| Crystal | Case | Method | Remark | Apparent activation barrier, referenced to the gas-phase reactant [eV] |
|---|---|---|---|---|
| reaction Ru(chd)(CO)3* → Ru(CO)3* + chd* on Ru(10-15) precovered with 5.9 O per nm² | 1.69 nm² cell, chd: 1,3-cyclohexadiene | optB88-vdW//rev-vdW-DF2 | the same calculation in rev-vdW-DF2 missed its lab check on clean surfaces' barriers; the barrier may be far too high, as the path may not begin at the reactant's lowest pose; the layer rearranges into a higher form than its reference, and a lower one may exist; the search may have missed a lower arrangement of the layer; DFT didn't follow the whole path | -1.06 |